Ge2SiN4 in I-42d, -2% biaxial strain in the (001) plane by DFT (PBEsol) (remark: doubtful) => hole effective mass (harmonic mean over directions) 1.383 m_e
HfZrO4 in Pc by rVV10 (remark: doubtful) => hole effective mass (harmonic mean over directions) 2.625 m_e
TiC₃O₈ in C2 by r2SCAN meta-GGA (remark: doubtful) => hole effective mass (harmonic mean over directions) 3.457 m_e
Pb8STe7 in Pmmm by DFT (PBEsol) (remark: doubtful) => hole effective mass (harmonic mean over directions) 0.093 m_e